DFT results

compound; space group; case; theory; DOS near E_F (about ±0.4 eV) [states/eV per atom]
ordered Zr₀.₅Ti₀.₅N; P4/mmm; Hf atom occupying a Zr lattice site (Hf_Zr), dopant: Hf, 12.5%; PBE; 0.396
ordered Zr₀.₅Ti₀.₅GeSi; C2; -; PBE; 0.347